First-principles data

[GFN1-xTB (tight binding)] ordered Ge₀.₃₇₅Si₀.₆₂₅ [No. 8]: calculated max. energy gap near EF = 0.268 eV, calculated E_gap (HOMO-LUMO) = 0.268 eV
[MACE-MPA-0 (machine-learned potential)] PtCuGaAs [No. 156]: V/N = 17.0 Å^3/atom
[revPBE] Be₁₂Ta [No. 12], neutral Be vacancy (12-fold site), supercell of 26 atoms, under beryllium-rich conditions (remark: doubtful: it includes the strain energy of another functional's geometry): formation energy = 1.81 eV
[r2SCAN] BaCd₁₁ [No. 141], In at the Cd position (site 2 of 3), 1/22 substitution: unit cell dimension a = 12.07 Å, unit-cell parameter c = 7.843 Å, ⟨dNN⟩ (dopant site, 12-fold coordination) = 3.256 Å, change in average atomic volume = 0.823 %